DFT results

PBEsol gives Na<sub>C</sub> in 4H-silicon carbide (4H polytype, hexagonal (h) C site, charge +2, 1 unpaired electron, Na relaxed off the site, like an interstitial beside a vacancy) (remark: from a small supercell, whose images affect the defect strongly; rough, as a distortion around the defect is nearly unstable; sensitive to a small gap between the defect's levels) a minimum principal value of the onsite force-constant tensor Φ<sub>ii</sub> of the sodium atom of 3.0 eV/Å², an intermediate principal value of the onsite force-constant tensor Φ<sub>ii</sub> of the sodium atom of 9.0 eV/Å² and a Na self-force constant along the stiffest principal axis of 14.5 eV/Å².